| Formula | Symmetry | System | Functional | Net magnetic moment [μB/atom] |
|---|---|---|---|---|
| Mo3MnSe8 | R-3m | on the lattice of Cr3MnSe8 | r2SCAN+rVV10 | 0.45 |
| tetragonal FeNi6Zn | P4/mmm | - | WC | 0.68 |